Simulation summary

ωB97X-D3(BJ) predicts that the first-order saddle point along the gas-phase abstraction path from SiF₄ + SiCl₃ to SiF₃ + SiCl₃F (on the doublet potential energy surface) has a length of the Si-F bond being cleaved of 1.82 Å, a Mayer bond index of the breaking Si···F bond of 0.62, a length of the developing silicon–fluorine bond of 1.91 Å and a Mayer bond order of the developing silicon–fluorine bond of 0.53.
ωB97X-D3(BJ) gives the product complex of the gas-phase ligand exchange PtF6 + SiH3N(CH3)2 → Pt(N(CH3)2)F5 + SiH3F (triplet electronic state) a d(Si–F) for the bond formed by the reaction of 1.62 Å and a silicon-fluorine bond order from Mayer analysis for the bond that the reaction forms of 0.97.
ωB97X-D3(BJ) predicts that the transition state of the gas-phase ligand exchange RuOF4 + SiH2I2 → RuOF3I + SiH2FI (singlet path) has a length of the developing silicon–fluorine bond of 2.21 Å and a Mayer bond order of the developing silicon–fluorine bond of 0.26.
ωB97X-D3(BJ) gives the transition state of the gas-phase ligand exchange NbHF4 + SiH4 → NbH2F3 + SiH3F (singlet path) a length of the developing silicon–fluorine bond of 1.83 Å and a Mayer bond order of the developing silicon–fluorine bond of 0.58.
B3LYP-D4/C-PCM predicts that the first transition state in the aqueous cleavage of the Si-F bond of Si(OH)3-F by acid hydrolysis with H3O⁺ (no further explicit waters, etchant at 1 mol/L, associative path; at this point: Si-O forms and H transfer) has a Si–F distance to the leaving group of 1.599 Å, an abs(ν_imag) of 134 cm⁻¹, a r(Si–O, forming) of 2.429 Å and an angle between the incoming and leaving groups at the reaction center of 168 deg.
ωB97X-D3(BJ) gives the product complex of the gas-phase ligand exchange InF3 + SiH2I2 → InF2I + SiH2FI (singlet) a d(Si–F) for the bond formed by the reaction of 1.58 Å and a silicon-fluorine bond order from Mayer analysis for the bond that the reaction forms of 1.17.